{"compound": "cadmium monoxide", "space_group": "P63mc", "system": "point defect v_O^{0} (site 2 of 2), 32-atom simulation cell, O-rich chemical potentials", "method": "PBEsol", "E_f [eV]": 2.44}
{"compound": "Y8Ge3TeSe4", "space_group": "R-3m", "system": "point defect S_Se (site 1 of 2), substituted fraction x = 1/8", "method": "r2SCAN", "electronic density of states near the Fermi level (within about 0.4 eV) [states/eV per atom]": 0.245}
{"compound": "Cd2ZnSe3 (11-20) surface", "space_group": "P3m1", "system": "film thickness 8.4 Å", "method": "HSE06", "electron affinity χ [eV]": 3.92}
{"compound": "K2AuIBr4", "space_group": "C2/m", "method": "PBEsol", "K2AuI5–K2AuBr5 mixing energy (C2/m endmembers as reference) [meV atom⁻¹]": 2.797}
{"compound": "TiSnS3Se", "space_group": "Cm", "system": "isolated sheet, 2-layer slab", "method": "r2SCAN+D3(BJ)", "remark": "doubtful", "electron affinity χ [eV]": 6.40}
{"compound": "Zn3Cd5Hg2Se2Te8", "space_group": "Pm", "method": "r2SCAN", "directional harmonic mean hole mass ⟨1/mh*⟩⁻¹ [m_0]": 0.156}
{"compound": "Ti2Cu3Al", "space_group": "P63/mmc", "system": "point defect Ga_Al, substituted fraction x = 1/6", "method": "AM05", "electronic density of states near the Fermi level (within about 0.4 eV) [states/eV per atom]": 0.951, "spin polarization near the Fermi level [%]": 17.70, "total magnetization of the cell [μB]": 15.98, "highest spin magnetic moment among all atomic sites [μB]": 0.951}
{"compound": "Sc4ZrAg3", "space_group": "P4/mmm", "system": "point defect Au_Ag (14-fold site), substituted fraction x = 1/12", "method": "MACE-MPA-0 (machine-learned potential)", "substitution energy [eV]": -1.11}
{"compound": "Sr2RuGa6", "space_group": "P-3", "system": "Zn substituting for Ga, 1 in 18", "method": "PBEsol", "electronic density of states near the Fermi level (within about 0.4 eV) [states/eV per atom]": 0.454}
{"compound": "Cr3W3B8", "space_group": "P-1", "method": "r2SCAN", "remark": "doubtful", "cell volume per atom [Å³/atom]": 9.1}
{"compound": "In3Al4P2As5", "space_group": "Cm", "method": "r2SCAN", "cell volume per atom [Å³/atom]": 24.4}
{"compound": "Ce2Ru2Al", "space_group": "Cmce", "system": "(010) surface, 9.9 Å film", "method": "HSE06", "work function φ [eV]": 2.41}
{"compound": "TiNb2Si6", "space_group": "C222", "system": "point defect In_Si (next to 4 Nb, 9 Si and 1 Ti), substituted fraction x = 1/24", "method": "SCAN+rVV10", "electronic density of states near the Fermi level (within about 0.4 eV) [states/eV per atom]": 0.277}
{"compound": "Y6In2C", "space_group": "Fm-3m", "system": "(111) surface, 5.6 Å film", "method": "HISS", "computed electronic band gap [eV]": 0.00}
{"compound": "TiNb2Si3Ge3", "space_group": "C2", "method": "optB86b-vdW", "remark": "doubtful: it includes the strain energy of another functional's geometry", "TiNb2Ge6–TiNb2Si6 mixing energy (C222 endmembers as reference) [meV atom⁻¹]": 25.95}
{"compound": "NbWS4", "space_group": "Cm", "method": "r2SCAN+D3(BJ)", "cell volume per atom [Å³/atom]": 18.5}